Task: estimate the r2SCAN+rVV10 result for Ba3Ca3AsP5 (R3) (remark: doubtful: it includes the strain energy of another functional's geometry).
Answer: excess enthalpy over a mechanical mixture of P-6m2 BaCaAs2 and P-6m2 BaCaP2 3.799 meV per atom

Q: What does r2SCAN+rVV10 give for rhombohedral Ca3Ba3As4P2 (R32) (remark: doubtful: it includes the strain energy of another functional's geometry)?
A: The excess enthalpy over a mechanical mixture of P-6m2 BaCaAs2 and P-6m2 BaCaP2 is 8.266 meV per atom.